formula, space group, system, theory, remark, result
"As dangling bond with one As, one Ga and one In back-bond near the Al₂O₃/As-terminated In₀.₅Ga₀.₅As(001) interface", -, "1.4 Å into the In0.5Ga0.5As from interface 2, the lower As-terminated (001) face of In0.5Ga0.5As against Al2O3, total charge 0, reaction: As• + NH3 → As-NH2 + H", r²SCAN+rVV10 + transition-state theory with a kT/h prefactor, "one path at one site in one model; the bonds that change differ from those named; the released atom ends up bonded, not free; the products have a lower arrangement; not checked against measurements", "log10 kr (s⁻¹, ZPE-corrected, T = 125 °C) 7.2; log10 kr (s⁻¹, ZPE-corrected, T = 400 °C) 9.7"
monoclinic HfO₂, P2₁/c, "C_O-Ba_Hf associate, charge state +2, 3-fold coordinated O site, C1 symmetry", PBEsol at r²SCAN's lattice, the structure may be metastable in r2SCAN, ⟨d(C–O)⟩ over 2 O neighbors of the defect C 1.317 angstrom
"bare, unpassivated (001) surface of the C54 polymorph of TiSi₂", -, "F atom (in C4F3; bonded to C; one of 3 alike) of reacted hexafluorobutadiene (split into C4F3 (on Si and Ti) and 3 × F (on Ti)), surface concentration Γ = 0.64 nm⁻²", r²SCAN ΔSCF on r²SCAN+rVV10 geometries, "its lab check passed, but had no case like this; the thin slab distorts; the surface is metastable, as it has a lower form; other products may be lower", binding energy Eb of the fluorine 1s level with respect to the Fermi energy after calibration to one experimental line 686.15 eV
gas-phase formation of IrClF₅ and HF from IrF₆ and HCl by protonolysis, -, -, PBE0-D3(BJ) on a saddle from the learned potential OrbMol-v2, not checked against measurements; DFT didn't confirm this saddle; strong spin-orbit coupling is left out, "transition-state electronic energy relative to the separated reactants (quartet path, step 1 of 2) 22.6 kJ/mol"
GaInO₄Zn, P2/m, "point defect V_In, Ga and Zn ordered in rows, charge -2, spin 1/2, on the In site with 6 O at a mean 2.19 Å, about Cs symmetry, nucleus: In with 6 O at 2.11 to 2.29 Å, 3.97 Å from the atom with the most spin, mean of 2 alike", HSE, the isotropic part lacks core polarization, smallest-magnitude principal component of the indium-115 hyperfine interaction -2.48 MHz; intermediate-magnitude principal value of the ¹¹⁵In hyperfine tensor -3.18 MHz; A(¹¹⁵In) principal value (largest in magnitude) -3.26 MHz
La interstitial in a-Si₂N₂O, -, "charge state +3, averaged over the lowest-energy site in each cell", r²SCAN, a learned potential made the glass; the guest binds to a flaw of the glass in some cells, La Bader charge 2.17 e; net spin magnetization 0 μ_B
Hf adatom on free-standing monolayer 2H-MoS₂, -, -, HSE, the same atoms are lower as another defect; not checked against measurements, binding energy of the free neutral atom to the sheet (positive if bound) 2.38 eV
gas-phase protolysis Ir(EtCp)(chd) + HI → Ir(chd)I + EtCpH, -, "EtCpH: 1-ethylcyclopentadiene, chd: 1,3-cyclohexadiene", PW6B95-D3(BJ)//ωB97X-D3(BJ), the same calculation in ωB97M-V missed its lab check on activation energies; the saddle lies below the separated products, activation enthalpy at 298 K relative to the separated reactants on the singlet surface 71.7 kJ/mol
the gas-phase reaction Sn(hfac)2 + H2O → Sn(OH)(hfac) + Hhfac, -, hfac: hexafluoroacetylacetonato, transition-state theory on PBE0-D3(BJ), not checked against measurements; the saddle lies below the separated products; the barrier from the reactants' complex may be much higher, common logarithm of the pseudo-unimolecular rate constant in s⁻¹ at 200 °C with the co-reactant at 100 Pa -1.7; common logarithm of the pseudo-unimolecular rate constant in s⁻¹ at 300 °C with the co-reactant at 100 Pa -1.0; common logarithm of the pseudo-unimolecular rate constant in s⁻¹ at 400 °C with the co-reactant at 100 Pa -0.6
"dehydrated a-SiO₂ surface carrying free OH groups (1.4 per nm²) alongside strained, exposed Si atoms", -, "surface O atom (bonded to Si, and to Hf of the adsorbate; 0.1 Å above the adsorbate-free surface's top heavy atom) beside reacted HfCp2Me2 (split into C11H13Hf (on O) and CH3 (on Si)), surface concentration Γ = 0.69 nm⁻²", r²SCAN ΔSCF on r²SCAN+rVV10 geometries, "its lab check passed, but had no case like this; one small patch, and a learned potential made the glass; the surface is metastable, as it has a lower form; other products may be lower", "O 1s core-level binding energy (CLBE, from the surface's pre-adsorption vacuum level, aligned to one measured peak) 536.37 eV; XPS chemical shift of O 1s from the substrate component -1.80 eV; ΔBE_initial(O 1s) vs. substrate peak -1.07 eV; final-state (screening) contribution to the O 1s binding energy shift from the substrate line -0.73 eV"
W adatom on a free-standing 1T-SnS₂ monolayer containing a single top-layer S vacancy, -, -, r²SCAN+rVV10, this method missed its lab check; may not be converged, "−ΔE_ads at the most stable site, relative to the free atom 7.96 eV; transition-state energy relative to the isolated atom, for passage through the sheet -4.44 eV; energy relative to bulk W at its deepest site 0.40 eV; transition-state energy for passing through the sheet, relative to bulk W 3.92 eV; lowest-energy-site energy with respect to an adatom on the pristine monolayer -2.89 eV; energy at the through-sheet saddle point with respect to an adatom on the defect-free sheet 0.63 eV"
clean Ge(3 ML)/Si(001)-(2×1), -, "reaction SiH2Cl2(g) → SiHCl2* + H* (dissociative adsorption) at the two atoms of one dimer (bare Ge and bare Ge), 2.36 nm² simulation cell", r²SCAN+rVV10, this method missed its lab check on barriers, activation barrier from the adsorbed state 0.58 eV; transition state energy with respect to the isolated reactants 0.15 eV; reverse activation energy 1.82 eV; overall energy barrier (largest rise from any state to a later one) 0.58 eV
amorphous GaZnO_x (Ga/Zn = 1/5), -, "Ga atom (bonded to 4 O at 1.80 to 1.86 Å), quenched structure 1, no defects", r²SCAN, such values missed their lab check; a learned potential made the glass, ⁷¹Ga QCC (C_Q) 17.9 MHz; asymmetry parameter of the nuclear quadrupole interaction 0.54
Pd2B, Pnnm, "averaged over orientations, single crystal with fully diffuse surfaces", RPBE + a Boltzmann size-effect model, not checked against measurements; its bulk resistivity comes from a calculation that missed its lab check, resistivity at 295 K for a film thickness of 5 nm 28.7 μΩ cm; resistivity at 295 K for a film thickness of 10 nm 21.5 μΩ cm; resistivity at 295 K for a film thickness of 20 nm 17.7 μΩ cm; resistivity at 295 K for a film thickness of 50 nm 15.4 μΩ cm
SiTi, Pnma, Ti-rich by 0.2 at.%, r²SCAN + dilute-defect thermodynamics, this method missed its lab check on diffusion in compounds, "total effective barrier to diffusion via V_Si in the a direction at 300 °C, formation and migration included 3.60 eV; total effective barrier to diffusion via V_Ti in the a direction at 300 °C, formation and migration included 7.46 eV; effective Ea of diffusion by the divacancy mechanism at 300 °C, a direction, sum of formation and migration energies 5.80 eV; total effective diffusion barrier (formation + migration) for Si_i along [100] at 300 °C 6.73 eV"
the reaction Ti(CH3)* → Ti(CH2)* + H* on Al-terminated Al3Ti(110), -, -, r²SCAN+rVV10//rev-vdW-DF2, this method puts whole depositions too far uphill; the program warned about an electronic state, reaction energy for separately adsorbed reactants and products 0.23 eV